Task: estimate the r²SCAN result for CoPd6PtSi4 (P-62m).
Answer: heat of formation -0.60 eV/atom

Task: estimate the r2SCAN+rVV10 result for BaV2S5 (Pmmn).
Answer: heat of formation -1.33 eV/atom

Task: estimate the r²SCAN result for MnInAl2 (I4/mmm).
Answer: heat of formation 0.00 eV/atom

Task: estimate the r2SCAN+U result for Ag6MgMo10O33 (P1).
Answer: heat of formation -1.65 eV/atom

Task: estimate the HSE result for CoTi2WN5 (Cm).
Answer: heat of formation -0.86 eV/atom

Q: What does r2SCAN+U give for LiV2O4 (Imma)?
A: The heat of formation is -2.49 eV/atom.

Task: estimate the r2SCAN+rVV10 result for CoCu2GeAs3 (P21/c).
Answer: heat of formation -0.08 eV/atom

Q: What does r2SCAN+rVV10 give for Sn3O2(TeO3) (Cmc21)?
A: The heat of formation is -1.24 eV/atom.

Q: What does r2SCAN+U give for Ac4NiMn3O12 (I41/a)?
A: The heat of formation is -2.93 eV/atom.

Q: What does r2SCANh give for CsInSiO4 (C2221)?
A: The heat of formation is -2.30 eV/atom.

Q: What does r2SCAN+rVV10 give for In2WO5(O2) (Pna21)?
A: The heat of formation is -1.75 eV/atom.

Q: What does r2SCAN+U give for ZnSc2GeO6 (P21/c)?
A: The heat of formation is -2.88 eV/atom.